{"formula": "Rh", "sg": "Fm-3m", "case": "Zn randomly substituted for Rh, 12.0 defects per 100 lattice sites", "xc": "PBEsol", "typical distance from Zn to the nearest Zn [Å]": 2.69, "typical distance from Zn to the nearest Rh [Å]": 2.66, "typical distance from Rh to the nearest Rh [Å]": 2.65}